Computed values

(CH3)2NNH2 on ruthenium(0001) with a chd precoverage of 1.9 per nm², 1.59 nm² cell, chd: 1,3-cyclohexadiene by rev-vdW-DF2 => Bader charge on the adsorbate (net) 0.13 e, Δφ on adsorption -0.38 eV, wavenumber of the stiffest harmonic adsorbate mode 3319 cm-1